Calculated properties

compound, symmetry, case, theory, remark, result
RhRu2LaB2, #65, "(010) facet, terminated by half a layer of LaRh, with B beneath", r2SCAN, -, perpendicular relaxation of the outermost lanthanum atoms away from the slab's central plane -0.39 Å; perpendicular relaxation of the outermost rhodium atoms away from the slab's central plane -0.20 Å
Cu2ZnSnS4, I-4, Sn on Zn's site, r²SCAN with HSE06 band edges, further charges may be stable, trap level Et − Ev (2+/+) 0.62 eV; trap depth Ec − Et (2+/+) 0.68 eV; trap level Et − Ev (+/0) 0.89 eV; trap depth Ec − Et (+/0) 0.42 eV
Cu2AuPSe4, I-42m, "(110) surface, ending in Se over 2 Cu", r2SCAN, -, work function Φ 5.49 eV
Bi2La4S9, #62, "(001) facet, S-terminated, with Bi beneath", r²SCAN+rVV10, -, average surface stress (fxx + fyy)/2 (positive in tension) -0.4 N/m
PrVO3, P21/c, "(111) surface, ending in 4 O over O", r²SCAN+U, 4f moments left out, local magnetic moment of the topmost V atoms 1.40 μ_B
Ir2BaSi9, #15, "(010) facet, terminated by half a layer of Si, with Ba beneath", r2SCAN, -, work function Φ 4.64 eV
Ta6Sr3Si4O26, #189, V_Sr, r²SCAN with HSE06 band edges, -, no. of unpaired electrons for defect charge +2 0.00; no. of unpaired electrons for defect charge +1 1; no. of unpaired electrons for defect charge 0 0.00; no. of unpaired electrons for defect charge -2 0.00
AlPd2Sr2, #43, "(010) facet, Al-terminated, with Sr beneath", r2SCAN, -, work function Φ 3.12 eV